DFT results

| compound | space group | system | method | strain along the plane normal under 1.4% shear [%] | strain along the plane normal under 3.5% shear [%] | strain along the plane normal under 7% shear [%] | strain along the plane normal under 10.5% shear [%] | strain along the plane normal under 14% shear [%] | strain along the plane normal under 17.5% shear [%] |
|---|---|---|---|---|---|---|---|---|---|
| gallium antimonide (GaSb) | F-43m | sheared along [11-2] on (111), cell otherwise free to relax | r²SCAN | 0.0 | 0.0 | 0.1 | 0.2 | 0.2 | 0.3 |
| silicon carbide (SiC) | F-43m | sheared along [1-10] on (110), cell otherwise free to relax | r²SCAN | 0.0 | -0.1 | -0.3 | -0.6 | -1.1 | -1.7 |